First-principles data

tetragonal Au-Tl compound AuTl$_2$(1 0 1) surface (space group #140), 6.7 Å thick layer; PBEsol; density of states within about 0.2 eV of the Fermi level 0.468 states/eV per atom
trigonal TiSnS$_3$Se (space group #156), neutral V$_\text{Se}$, 24 atoms per supercell; PBE+D3(BJ) (remark: doubtful: the moment doesn't fit the electron count, so bands are partly filled on this k-mesh); net spin moment of the cell 1.89 μB; largest spin moment on one atom 0.493 μB
trigonal niobium vanadium nitride NbVN$_2$ (space group #156); LDA; density of states within about 0.4 eV of the Fermi level 0.569 states/eV per atom
boron nitride, Ge$_\text{B}$ in a sheet, site fraction 1/16; LDA; net spin moment of the cell 1 μB; largest spin moment on one atom 0.182 μB
tetragonal indium aluminum nitride InAlN$_2$ (space group #122); SevenNet-0+D3(BJ) (machine-learned potential); volume 12.8 Å³/atom
Sn2Ge2AsS2Cl (space group Pm); LDA; volume 22.2 Å³/atom
rhombohedral Pd-Zn compound PdZn (space group #166), neutral C$_\text{i}$, 32-atom cell, Pd-rich growth conditions; PET-OMAD-S (machine-learned potential); defect formation energy 3.05 eV
hexagonal Y$_4$SbAsS$_3$ (space group #187); PBEsol (remark: doubtful: differences from other cells or methods may come from unequal k-meshes, smearings or other settings); elastic constant C44 37.35 GPa; Poisson's ratio (Hill average) 0.288; longitudinal speed of sound in a polycrystal 4.841 km/s; transverse speed of sound in a polycrystal 2.644 km/s; elastic Debye temperature 299.2 K
niobium(0 0 1) surface, 8.2 Å thick layer; r²SCAN+SOC; surface energy 2.43 J/m2; vs observed: Nb (Im-3m): mean surface energy 2.1 J/m² (high temperature, near melting point)
hexagonal tantalum niobium nitride TaNb$_3$N$_4$(11-20) surface (space group #187), 5.9 Å thick layer; PBEsol; surface energy 2.88 J/m2
Sr2ZrHfO6 (space group I4/m); PBEsol; volume 13.5 Å³/atom
monoclinic titanium tantalum niobium nitride TiTa$_3$Nb$_2$N$_6$ (space group #6), neutral V$_\text{Ta}$ (site 3 of 3), 24-atom supercell, referenced to the pure elements; r²SCAN+rVV10 (remark: doubtful: it includes the strain energy of another functional's geometry); defect formation energy 1.62 eV
orthorhombic aluminum antimonide (space group #63), neutral Sb$_\text{Al}$, 32 atoms per supercell; r2SCAN; density of states within about 0.4 eV of the Fermi level 0.343 states/eV per atom
3C-SiC (space group F-43m), (110) surface, 6.2 Å film, hydrogen-capped; PBEsol; computed band gap 2.33 eV; vs observed: bulk SiC (3C, F-43m): band gap 2.2 eV (298 K)
tetragonal iron trigallide(0 0 1) surface (space group #136), 16.2 Å thick layer; SCAN (remark: doubtful: the cells may be in different spin or electronic states, so their differences needn't come from the stated change); net moment 0.20 μB/atom
WRh3 (space group P63/mmc), (0001) surface, 8.8 Å film; PBEsol; work function 5.20 eV
rhombohedral zirconium tantalum carbide ZrTaC$_2$(10-10) surface (space group #166), 3.7 Å thick layer; PBE; work function 3.18 eV
Sc-Ru compound ScRu, (110) thin film, approximately 9 Å thick; PBE; lattice constant a 3.213 Å; lattice constant b 4.544 Å; mean distance to the nearest neighbour 2.725 Å; height between the outermost atoms 6.719 Å
monoclinic Hf$_2$S$_2$SeTe (space group #6); SCAN; density of states within about 0.4 eV of the Fermi level 0.110 states/eV per atom
orthorhombic PbSnOF$_2$(1 0 0) surface (space group #59), 11.9 Å thick layer; PBE+D3; electron affinity 3.35 eV
orthorhombic thallium lead iodide(1 1 0) surface (space group #63), 4.4 Å thick layer; HSE03; computed band gap 2.16 eV; vs observed: bulk TlPbI3 (Cmcm): band gap 2.3 eV
monoclinic scandium aluminum nitride ScAlN$_2$ (space group #12), Pb$_\text{Al}$ (site 2 of 2), site fraction 1/6; PBE; computed widest gap near the Fermi level 0.737 eV; computed gap between filled and empty levels 0.000 eV
theta-alumina, Ga$_\text{Al}$ (6-fold site), site fraction 1/12; PBEsol; lattice constant a 11.86 Å; lattice constant b 2.935 Å; lattice constant c 5.650 Å; mean distance from the doped site to its 6 nearest neighbours 1.995 Å; change in volume per atom 1.167 %
Sc-Au-In compound ScAu$_2$In, (110) thin film, approximately 7 Å thick; PBEsol; lattice constant a 4.728 Å; lattice constant b 6.686 Å; mean distance to the nearest neighbour 2.866 Å; height between the outermost atoms 5.098 Å